Fe₅Si₃O₁₂ (R3̄c) | r2SCAN+U (remark: the magnetic order is undecided) | net moment 0.45 μB/atom
Na₂MgIn₂S₅ (sodium magnesium indium sulfide) (R3m) | r²SCAN | calculated least direct gap 2.05 eV
cassiterite (tin(IV) oxide) | an optimally tuned hybrid (PBE-based) | tuned share of exact exchange at short range 25.4 % | spread of the Wannier function that it's tuned on 0.85 Å²
NaFe₂O₃ (sodium iron oxide) (C2) | r2SCAN+U | energy of formation -1.65 eV/atom
Co₂PdCl₆ (cobalt palladium chloride) (P3̄m1) | r2SCAN+U (remark: the magnetic order is undecided) | largest atomic moment 2.68 μB | magnetisation 0.23 T | lead of parallel spins over the best other order -1 meV per magnetic atom
SrY2Fe2O7 (P42/mnm) | r2SCAN+U | largest atomic moment 3.87 μB | magnetisation 0.00 T | lead of parallel spins over the best other order -264 meV per magnetic atom
Ba4PbBi3O12 (R-3) | r²SCAN | net moment 0.00 μB/atom
Cu3Ti2O6 (C2/m) | r²SCAN (remark: the magnetic order is undecided) | net moment 0.00 μB/atom